crystal & symmetry & method & cell volume per atom [A^3/atom] \\
\hline
FeO16PbU6 & Fm-3m & r²SCAN+U+rVV10 & 13 \\
Au4BaU & P6/mmm & PBE & 26 \\
Zr2BS & R-3m & r2SCAN & 16 \\
barium titanium selenide & C2221 & r2SCAN & 26 \\